## (001)-oriented polar orthorhombic Hf0.5Zr0.5O2 (space group Pca2_1) between short-circuited (110)-oriented tungsten electrodes, 8 cation planes thick, ordered alloy, bcc W strained to fit the film, abrupt single-domain model, polarization counted from cubic fluorite, with Mg in place of all the outermost cations and 1 O removed for each outermost cation at its top interface, polarized away from the top interface, at the interface that the polarization points away from
r2SCAN+rVV10 results
remark: not checked against measurements; the film became distorted at an interface; the film reconstructed here
number of contacts per unit area between film O and electrode W atoms: 11.4 per nm²
min. contact length (film O to electrode W): 2.05 angstrom
⟨d⟩ of O(film)–W(electrode) contacts: 2.12 angstrom
number of contacts per unit area between film Mg and electrode W atoms: 21.5 per nm²
min. contact length (film Mg to electrode W): 2.95 angstrom
⟨d⟩ of Mg(film)–W(electrode) contacts: 3.34 angstrom

## (001)-oriented polar orthorhombic ZrO2 (space group Pca2_1) between short-circuited (110)-oriented tungsten electrodes, 8 cation planes thick, bcc W strained to fit the film, abrupt single-domain model, polarization counted from cubic fluorite, with 1/2 O added and 1/2 H added for each outermost cation at its top interface, polarized toward the top interface, at the interface that the polarization points away from
r2SCAN+rVV10 results
remark: not checked against measurements
number of contacts per unit area between film O and electrode W atoms: 17.5 per nm²
min. contact length (film O to electrode W): 2.04 angstrom
⟨d⟩ of O(film)–W(electrode) contacts: 2.16 angstrom
number of contacts per unit area between film Zr and electrode W atoms: 28.8 per nm²
min. contact length (film Zr to electrode W): 2.97 angstrom
⟨d⟩ of Zr(film)–W(electrode) contacts: 3.44 angstrom